Simulation summary

With RPBE, we obtain for Cu on Al's site in NiAl (Pm-3m) (remark: not checked against measurements) a formation energy relative to that of Cu's most stable site (extreme Ni-rich limit, where a native defect costs no energy) of 0.00 eV, a formation energy relative to that of Cu's most stable site (extreme Al-rich limit, where a native defect costs no energy) of 1.08 eV and a formation energy relative to that of Cu's most stable site (chemical potentials midway between their two extremes) of 0.18 eV. With DFT-r2SCAN, we obtain for Cu substituting for Si (Cu_Si) in orthorhombic NiSi (nickel monosilicide) (Pnma) (remark: not checked against measurements) a formation energy relative to that of Cu's most stable site (extreme Ni-rich limit, where a native defect costs no energy) of 0.00 eV, a formation energy relative to that of Cu's most stable site (extreme Si-rich limit, where a native defect costs no energy) of 2.57 eV and a formation energy relative to that of Cu's most stable site (chemical potentials midway between their two extremes) of 0.46 eV. With DFT-PBEsol, we obtain for Cu substituting for Ni (Cu_Ni) in orthorhombic Ni2Si (dinickel silicide) (Pnma) (the 4c Ni site whose nearest neighbor is Si at 2.32 Å) (remark: not checked against measurements) a formation energy relative to that of Cu's most stable site (extreme Ni-rich limit, where a native defect costs no energy) of 0.98 eV, a formation energy relative to that of Cu's most stable site (extreme Si-rich limit, where a native defect costs no energy) of 0.00 eV and a formation energy relative to that of Cu's most stable site (chemical potentials midway between their two extremes) of 0.00 eV. Calculations on Cu substituting for Nb (Cu_Nb) in hexagonal NbSi2 (niobium disilicide) (P6_222) with RPBE (remark: not checked against measurements) yield a formation energy relative to that of Cu's most stable site (extreme Nb-rich limit, where a native defect costs no energy) of 4.04 eV, a formation energy relative to that of Cu's most stable site (extreme Si-rich limit, where a native defect costs no energy) of 0.00 eV and a formation energy relative to that of Cu's most stable site (chemical potentials midway between their two extremes) of 0.89 eV. Calculations on Cu on Ti's site in Al3Ti (I4/mmm) (D022 structure) with DFT-PBEsol (remark: not checked against measurements) yield a formation energy relative to that of Cu's most stable site (extreme Al-rich limit, where a native defect costs no energy) of 0.00 eV, a formation energy relative to that of Cu's most stable site (extreme Ti-rich limit, where a native defect costs no energy) of 1.53 eV and a formation energy relative to that of Cu's most stable site (chemical potentials midway between their two extremes) of 0.29 eV. With DFT-r2SCAN, we obtain for Cu substituting for Ta (Cu_Ta) in hexagonal TaSi2 (tantalum disilicide) (P6_222) (remark: not checked against measurements) a formation energy relative to that of Cu's most stable site (extreme Ta-rich limit, where a native defect costs no energy) of 4.52 eV, a formation energy relative to that of Cu's most stable site (extreme Si-rich limit, where a native defect costs no energy) of 0.00 eV and a formation energy relative to that of Cu's most stable site (chemical potentials midway between their two extremes) of 1.41 eV. With DFT-PBEsol, we obtain for Cu substituting for Sc (Cu_Sc) in cubic Al3Sc (scandium trialuminide) (Pm-3m) (remark: not checked against measurements) a formation energy relative to that of Cu's most stable site (extreme Al-rich limit, where a native defect costs no energy) of 0.00 eV, a formation energy relative to that of Cu's most stable site (extreme Sc-rich limit, where a native defect costs no energy) of 3.33 eV and a formation energy relative to that of Cu's most stable site (chemical potentials midway between their two extremes) of 1.64 eV. With RPBE, we obtain for Cu substituting for Nb (Cu_Nb) in tetragonal Al3Nb (niobium trialuminide) (I4/mmm) (D022 structure) (remark: not checked against measurements) a formation energy relative to that of Cu's most stable site (extreme Al-rich limit, where a native defect costs no energy) of 0.00 eV, a formation energy relative to that of Cu's most stable site (extreme Nb-rich limit, where a native defect costs no energy) of 2.83 eV and a formation energy relative to that of Cu's most stable site (chemical potentials midway between their two extremes) of 0.92 eV. With RPBE, we obtain for Cu on Si's site in RuSi (Pm-3m) (remark: not checked against measurements) a formation energy relative to that of Cu's most stable site (extreme Ru-rich limit, where a native defect costs no energy) of 0.00 eV, a formation energy relative to that of Cu's most stable site (extreme Si-rich limit, where a native defect costs no energy) of 1.01 eV and a formation energy relative to that of Cu's most stable site (chemical potentials midway between their two extremes) of 0.00 eV. Calculations on copper displaced off-center from the zirconium lattice site in orthorhombic ZrSi2 (zirconium disilicide) (Cmcm) with RPBE (remark: not checked against measurements) yield a formation energy relative to that of Cu's most stable site (extreme Zr-rich limit, where a native defect costs no energy) of 3.81 eV, a formation energy relative to that of Cu's most stable site (extreme Si-rich limit, where a native defect costs no energy) of 0.00 eV and a formation energy relative to that of Cu's most stable site (chemical potentials midway between their two extremes) of 1.59 eV. Calculations on Cu substituting for Ru (Cu_Ru) in cubic RuAl (ruthenium aluminide) (Pm-3m) with RPBE (remark: not checked against measurements) yield a formation energy relative to that of Cu's most stable site (extreme Ru-rich limit, where a native defect costs no energy) of 0.00 eV, a formation energy relative to that of Cu's most stable site (extreme Al-rich limit, where a native defect costs no energy) of 0.00 eV and a formation energy relative to that of Cu's most stable site (chemical potentials midway between their two extremes) of 0.00 eV. With DFT-PBEsol, we obtain for Cu in an interstitial position (Cu_i) in cubic NiSi2 (nickel disilicide) (Fm-3m) (remark: not checked against measurements; the real crystal may never be dilute in its defects) a formation energy relative to that of Cu's most stable site (extreme Ni-rich limit, where a native defect costs no energy) of 2.61 eV, a formation energy relative to that of Cu's most stable site (extreme Si-rich limit, where a native defect costs no energy) of 2.54 eV and a formation energy relative to that of Cu's most stable site (chemical potentials midway between their two extremes) of 2.25 eV. Calculations on Cu substituting for Si (Cu_Si) in cubic CoSi (cobalt monosilicide) (P2_13) with RPBE (remark: not checked against measurements) yield a formation energy relative to that of Cu's most stable site (extreme Co-rich limit, where a native defect costs no energy) of 0.00 eV, a formation energy relative to that of Cu's most stable site (extreme Si-rich limit, where a native defect costs no energy) of 1.84 eV and a formation energy relative to that of Cu's most stable site (chemical potentials midway between their two extremes) of 0.12 eV. With DFT-r2SCAN, we obtain for Cu on V's site in VSi2 (P6222) (remark: not checked against measurements) a formation energy relative to that of Cu's most stable site (extreme V-rich limit, where a native defect costs no energy) of 2.79 eV, a formation energy relative to that of Cu's most stable site (extreme Si-rich limit, where a native defect costs no energy) of 0.00 eV and a formation energy relative to that of Cu's most stable site (chemical potentials midway between their two extremes) of 0.16 eV. With RPBE, we obtain for Cu on Si's site in CoSi2 (Fm-3m) (remark: not checked against measurements) a formation energy relative to that of Cu's most stable site (extreme Co-rich limit, where a native defect costs no energy) of 0.54 eV, a formation energy relative to that of Cu's most stable site (extreme Si-rich limit, where a native defect costs no energy) of 1.90 eV and a formation energy relative to that of Cu's most stable site (chemical potentials midway between their two extremes) of 1.22 eV.